DFT results

formula, system, functional, remark, result
amorphous gallium zinc oxide with an atomic Ga:Zn ratio of 5:1, "Ga atom (bonded to 4 O; 3.51 Å from the defect) at interstitial H (charge -1; as H on metal; nearest metals Ga at 1.5 Å, Ga at 2.7 Å, Ga at 2.8 Å, Ga at 3.2 Å and Zn at 3.4 Å)", LAK on r2SCAN geometries, such values missed their lab check; a learned potential made the glass; usually not the lowest form at this charge, ⁷¹Ga quadrupole coupling constant (C_Q) -13.4 MHz
amorphous gallium zinc oxide with an atomic Ga:Zn ratio of 1:2, "Ga atom (bonded to 5 O; to 4 O without the defect; 3.58 Å from the defect) at an O vacancy (charge +2; the missing O was bonded to 1 Ga and 2 Zn; nearest metals Zn at 1.7 Å, Ga at 2.6 Å, Zn at 3.1 Å, Zn at 3.2 Å and Ga at 3.3 Å)", LAK on r2SCAN geometries, "such values missed their lab check; a learned potential made the glass; the sign means little, as η is near 1", ⁷¹Ga quadrupole coupling constant (C_Q) 23.5 MHz
amorphous gallium zinc oxide with an atomic Ga:Zn ratio of 1:1, "Ga atom (bonded to 4 O; 3.78 Å from the defect) at interstitial H (charge -1; as a hydroxyl; nearest metals Zn at 2.4 Å, Ga at 2.4 Å, Zn at 2.4 Å, Zn at 2.6 Å and Ga at 3.2 Å)", HSE06 on r2SCAN geometries, such values missed their lab check; a learned potential made the glass; metals trap two of the electrons; includes a lasting rearrangement of the glass, ⁷¹Ga quadrupole coupling constant (C_Q) -14.6 MHz
amorphous indium gallium oxide with an atomic In:Ga ratio of 1:2, "Ga atom (bonded to 5 O; 3.48 Å from the defect) at an O vacancy holding one H (charge -1; as H on metal; the missing O was bonded to 1 In and 3 Ga; nearest metals Ga at 1.7 Å, Ga at 1.9 Å, Ga at 2.2 Å, In at 2.5 Å and Ga at 3.4 Å)", DFT-r2SCAN, "such values missed their lab check; a learned potential made the glass; it may ionize in a larger cell; metals trap two of the electrons, and in HSE06 such forms are almost never as stable as charge +1", ⁷¹Ga quadrupole coupling constant (C_Q) 19.6 MHz; quadrupole asymmetry parameter η 0.58
amorphous form of Ga2O3, "Ga atom (bonded to 5 O; 2.80 Å from the defect) at interstitial H (charge +1; as a hydroxyl; nearest metals Ga at 2.5 Å, Ga at 2.5 Å, Ga at 2.6 Å, Ga at 2.8 Å and Ga at 2.8 Å)", LAK on r2SCAN geometries, such values missed their lab check; a learned potential made the glass, ⁷¹Ga quadrupole coupling constant (C_Q) 22.0 MHz
amorphous indium gallium oxide with an atomic In:Ga ratio of 1:5, "Ga atom (with a share of the trapped electrons; neighbours O at 1.89, 1.89 and 1.94 Å; nearest metal Ga at 2.49 Å; 4.55 Å from the defect) at an O vacancy holding one H (charge -1; as H on metal; the missing O was bonded to 3 Ga; nearest metals Ga at 1.6 Å, Ga at 1.8 Å, Ga at 2.5 Å, Ga at 3.4 Å and Ga at 3.6 Å)", LAK on r2SCAN geometries, "such values missed their lab check; a learned potential made the glass; metals trap two of the electrons, and in HSE06 such forms are almost never as stable as charge +1", ⁷¹Ga quadrupole coupling constant (C_Q) 16.4 MHz; quadrupole asymmetry parameter η 0.66
amorphous gallium zinc oxide with an atomic Ga:Zn ratio of 2:1, "Ga atom (bonded to 5 O; 3.89 Å from the defect) at an O vacancy with one H 2.0 Å away (charge -1; as H on metal; the missing O was bonded to 2 Ga and 2 Zn; the metals nearest to the vacant site are Ga at 1.5 Å, Zn at 1.6 Å, Ga at 2.0 Å, Zn at 2.7 Å and Zn at 2.8 Å)", HSE06 on r2SCAN geometries, such values missed their lab check; a learned potential made the glass; metals trap two of the electrons, ⁷¹Ga quadrupole coupling constant (C_Q) 24.2 MHz
a-In–Ga–Zn–O with cation ratio In:Ga:Zn = 3:2:1, "Ga atom (bonded to 4 O at 1.81 to 1.89 Å), defect-free, melt-quenched sample 7", r2SCAN with semicore states, such values missed their lab check; a learned potential made the glass, ⁷¹Ga quadrupole coupling constant (C_Q) -20.7 MHz
amorphous In-Ga-Zn oxide (In:Ga:Zn = 2:3:1), "Ga atom (bonded to 4 O; to 5 O without the defect; 3.83 Å from the defect) at an O vacancy (charge +2; the missing O was bonded to 1 In, 1 Ga and 1 Zn; nearest metals Zn at 1.7 Å, Ga at 1.9 Å, In at 2.3 Å, Ga at 3.5 Å and Ga at 3.8 Å)", LAK on r2SCAN geometries, such values missed their lab check; a learned potential made the glass, ⁷¹Ga quadrupole coupling constant (C_Q) 22.6 MHz
a-In–Ga–Zn–O with cation ratio In:Ga:Zn = 1:4:1, "Ga atom (neighbours O at 1.84, 1.86 and 1.94 Å; H at 1.58 Å; nearest metal Ga at 3.09 Å; 1.58 Å from the defect) at an O vacancy holding one H (charge +1; as H on metal; the missing O was bonded to 2 Ga and 1 Zn; nearest metals Ga at 1.7 Å, Ga at 2.2 Å, Zn at 2.7 Å, Ga at 2.9 Å and Ga at 3.5 Å)", HSE06 on r2SCAN geometries, "such values missed their lab check; a learned potential made the glass; the sign means little, as η is near 1", ⁷¹Ga quadrupole coupling constant (C_Q) -21.4 MHz; quadrupole asymmetry parameter η 0.95
a-In–Ga–Zn–O with cation ratio In:Ga:Zn = 1:2:1, "Ga atom (bonded to 4 O; 3.13 Å from the defect) at an O vacancy holding two H (charge 0; as two H on metals; the missing O was bonded to 2 Ga and 1 Zn; nearest metals Ga at 1.7 Å, Zn at 2.6 Å, Ga at 2.6 Å, Ga at 3.1 Å and Ga at 3.1 Å)", HSE06 on r2SCAN geometries, such values missed their lab check; a learned potential made the glass; includes a lasting rearrangement of the glass, ⁷¹Ga quadrupole coupling constant (C_Q) 8.3 MHz
a-In–Ga–Zn–O with cation ratio In:Ga:Zn = 1:3:6, "Ga atom (bonded to 4 O; 3.63 Å from the defect) at interstitial H (charge -1; as a hydroxyl; nearest metals Zn at 2.4 Å, Ga at 2.4 Å, Zn at 2.5 Å, Zn at 2.6 Å and Ga at 2.6 Å)", HSE06 on r2SCAN geometries, "such values missed their lab check; a learned potential made the glass; metals trap two of the electrons, and in HSE06 such forms are almost never as stable as charge +1; includes a lasting rearrangement of the glass", ⁷¹Ga quadrupole coupling constant (C_Q) 12.5 MHz